{"compound": "ZrSi4C5", "space_group": "P3m1", "method": "LDA", "calculated band gap Eg [eV]": 0.99}
{"compound": "tetragonal La₅InSe₄", "space_group": "I4/m, No. 87", "method": "HSE06", "calculated band gap Eg [eV]": 0.00}
{"compound": "tetragonal Sc₄SiGeO₁₀", "space_group": "I4̄m2, No. 119", "method": "RS-DDH", "calculated band gap Eg [eV]": 5.41}
{"compound": "rocksaline MgMoN₂", "method": "DD-RSH-CAM", "calculated band gap Eg [eV]": 1.26}
{"compound": "rhombohedral CAl₄Cl₆O", "space_group": "R3m, No. 160", "system": "pressure: 0.5 GPa", "method": "HSE06+D3", "calculated band gap Eg [eV]": 3.37}
{"compound": "orthorhombic MoAg₂", "space_group": "Cmcm, No. 63", "method": "r²SCAN", "calculated band gap Eg [eV]": 0.00}
{"compound": "tetragonal Ir₂CoPt", "space_group": "P4mm, No. 99", "system": "up-down-up-down spin configuration", "method": "WC", "calculated band gap Eg [eV]": 0.00}
{"compound": "rhombohedral K₂CdSnI₆", "space_group": "R3, No. 146", "method": "evGW0@r2SCAN", "calculated band gap Eg [eV]": 2.52}
{"compound": "MgNb2Pt4Zn", "space_group": "R-3m", "method": "HSE06", "calculated band gap Eg [eV]": 0.00}
{"compound": "monoclinic SiSe₃", "space_group": "P2₁/m, No. 11", "method": "HSE06", "remark": "doubtful", "calculated band gap Eg [eV]": 0.52}
{"compound": "triclinic C₄H₁₀Se", "space_group": "P1, No. 1", "system": "(010) in-plane biaxial strain of +1%", "method": "HSE06+D3", "calculated band gap Eg [eV]": 4.81}
{"compound": "orthorhombic Sc₆AlGaO₂", "space_group": "Fmmm, No. 69", "system": "ε = -1.5% along [010], all other strain components zero", "method": "r2SCAN-L", "calculated band gap Eg [eV]": 0.00}